Simulation summary

Within r2SCAN+rVV10, the LiSiB(10-10) surface (space group P6<sub>3</sub>mc, no. 186) is found to have a specific surface energy of 1.44 J/m².
Within HSE06, on the structure from r2SCAN+rVV10, NiBSe3 (space group C2/m) is found to have an optical dielectric constant ε<sub>∞</sub> calculated with HSE06 of 15.78.
Within Boltzmann equation in r2SCAN+rVV10, NaInSe2 (space group R-3m) is found to have a fraction of the phonon thermal conductivity carried by interband tunneling at 300 K (r2SCAN BTE) of 8.00 %, an anisotropy factor κ<sub>lat</sub>(max)/κ<sub>lat</sub>(min) at T = 300 K from the BTE with the r2SCAN meta-GGA of 1.93, a lattice contribution to the thermal conductivity along the least conducting axis at 300 K, calculated by solving the BTE with the r²SCAN functional of 1.39 W/(m·K), a mean phonon Γ/ω at 300 K (r2SCAN BTE) of 3.20 % and a r2SCAN BTE lattice thermal conductivity at 300 K, averaged over x, y and z of 2.25 W/(m·K).
SnZn<sub>2</sub>SiSb<sub>4</sub> (space group I-4, no. 82) was studied in r2SCAN, where its bulk elastic modulus equals 52 GPa.